| formula | symmetry | case | method | remark | result |
|---|---|---|---|---|---|
| amorphous In2O3 | - | In atom (bonded to 6 O; to 5 O without the defect; 2.98 Å from the defect) at interstitial H (charge -1; as a hydroxyl; nearest metals In at 2.3 Å, In at 2.6 Å, In at 2.7 Å, In at 2.9 Å and In at 3.0 Å) | r²SCAN | such values missed their lab check, which had only other elements; a learned potential made the glass; metals trap two of the electrons, and in HSE06 such forms are almost never as stable as charge +1; includes a lasting rearrangement of the glass; the sign means little, as η is near 1 | quadrupole coupling C_Q of ¹¹⁵In -140 MHz; field-gradient asymmetry η 0.94 |
| O₃ on GaN(0001) with a 3/4-monolayer H termination on surface Ga (25% of top Ga uncapped) | - | molecularly adsorbed at 0.95 per nm² | r2SCAN+rVV10 | the gap nearly closes, so it's sensitive to the cell and method; the slab has an unscreened polarization field; at best metastable, as a reacted form is lower in r2SCAN+rVV10; a bond of the surface opens | deformation energy of the surface 0.83 eV; deformation energy of the adsorbate 0.38 eV; interaction energy of the deformed adsorbate and surface -2.79 eV; nonlocal dispersion term of the adsorption energy -0.23 eV; zero-point energy change on adsorption 0.03 eV; highest harmonic wavenumber of the adsorbate 1042 cm-1 |
| ScF₃(100) (6-fold coordinated site) | - | reaction Sc* + 3 F* + 2 PMe3(g) → Sc vacancy + ScF3(PMe3)2(g) at a top Sc atom (originally bonded to 6 F), 1.62 nm² slab cell | ωB97M-V//r2SCAN+rVV10 | not checked against measurements; includes a rearrangement of the surface; the vacancy's form may be peculiar to r2SCAN+rVV10 | overall reaction energy per atom removed 2.48 eV |
| gaseous PtMe(cod) | - | name: (1,5-cyclooctadiene)(methyl)platinum | G0W0@ωB97X-D3(BJ)//ωB97X-D3(BJ) | not checked against measurements | binding energy of occupied level 25 (counted from the highest, with levels of like energy grouped) 21.8 eV; binding energy of occupied level 26 (counted from the highest, with levels of like energy grouped) 22.5 eV; binding energy of occupied level 27 (counted from the highest, with levels of like energy grouped) 24.7 eV; binding energy of occupied level 28 (counted from the highest, with levels of like energy grouped) 26.3 eV |
| SiH₃CH₃* → CH₃* + SiH₃* on Cl-precovered (8.5 nm⁻²) Co/Si-terminated CoSi(100) | - | slab cell with a surface area of 1.17 nm² | harmonic transition-state theory on r2SCAN+rVV10//rev-vdW-DF2 | the same calculation in rev-vdW-DF2 missed its lab check on clean surfaces' barriers; the surface itself rearranges; the saddle has no imaginary mode on a rigid slab; the layer rearranges into a higher form than its reference, and a lower one may exist; the slab's lower magnetic state isn't used | log10 of the forward rate constant in s⁻¹ (200 °C) -18.7; log10 of the forward rate constant in s⁻¹ (300 °C) -13.9; log10 of the forward rate constant in s⁻¹ (400 °C) -10.5; log10 of the backward rate constant in s⁻¹ (300 °C, per site at unit coverages) 0.6 |
| amorphous InGaZnO₄ cooled from the melt at 3 K/ps | - | O atom (bonded to 3 In and 1 Zn at 2.01 to 2.23 Å), defect-free, melt-quenched sample 6 | r2SCAN with semicore states | such values missed their lab check; a learned potential made the glass | quadrupole coupling C_Q of ¹⁷O 2.51 MHz |
| alpha-quartz silicon dioxide | P3₂21 | nearest-neighbor Vac(O)–C(Si) pair, net magnetization 1 μB (q = -1), 0 μB (q = -2) | HSE | it has rearranged away from the named sites; such values missed their lab check | relaxation energy (charge -1, from the geometry of charge -2) 1.35 eV; Huang Rhys factor (charge -1, from the geometry of charge -2) 41; effective phonon energy (charge -1, along the -1/-2 configuration coordinate) 27 meV; relaxation energy (charge -2, from the geometry of charge -1) 1.27 eV; Huang Rhys factor (charge -2, from the geometry of charge -1) 35; effective phonon energy (charge -2, along the -1/-2 configuration coordinate) 29 meV |
| monoclinic zirconium oxide | P2₁/c | nearest-neighbor Si(Zr)–Nb(Zr) pair, charge -1, spin 1, about C1 symmetry, nucleus: Si with 4 O at 1.65 to 1.69 Å, part of the defect, 3.6 Å from the atom with the most spin | HSE | the isotropic part lacks core polarization | isotropic ²⁹Si hyperfine coupling a -9.19 MHz; axial ²⁹Si hyperfine coupling b (A∥ = a + 2b) -0.54 MHz |
| non-crystalline In–Ga–Zn oxide with [In]:[Ga]:[Zn] = 2:1:3 | - | O atom (bonded to 1 In, 1 Ga and 2 Zn at 1.95 to 2.26 Å), defect-free, melt-quenched sample 5 | r2SCAN with semicore states | such values missed their lab check; a learned potential made the glass | quadrupole coupling C_Q of ¹⁷O 2.40 MHz |
| tetragonal titanium trialuminide | I4/mmm | migration of the P interstitial, P kick-out mechanism on the Al sublattice, rate-limiting saddle for three-dimensional diffusion, 5 Al and 2 Ti around P, host Al relaxed off-site | r²SCAN | - | shortest P-Al distance 2.15 Å; shortest P-Ti distance 2.17 Å; distance of P from the nearest ideal Al site (a vacated one) 1.23 Å; length of P's hop 2.12 Å |
| indium zinc oxide (amorphous, 1 In per 2 Zn) | - | O atom (bonded to 1 In and 3 Zn; 2.88 Å from the defect) at an O vacancy holding one H (charge -1; as H on metal; the missing O was bonded to 2 In and 2 Zn; nearest metals Zn at 1.9 Å, In at 1.9 Å, Zn at 2.4 Å, In at 2.6 Å and Zn at 3.0 Å) | r²SCAN | such values missed their lab check; a learned potential made the glass; it may ionize in a larger cell; metals trap two of the electrons, and in HSE06 such forms are almost never as stable as charge +1; the sign means little, as η is near 1 | quadrupole coupling C_Q of ¹⁷O 3.47 MHz; field-gradient asymmetry η 0.95 |
| Nb in place of one Ru atom 0.7 Å below the Ru(10-10) surface | - | - | rev-vdW-DF2 | this method missed its lab check on pure metals | substitution energy (Nb taken from solid Nb, Ru returned to solid Ru) -1.06 eV; segregation energy (from the like site 4.6 Å deep, negative if this site is favored) -0.46 eV |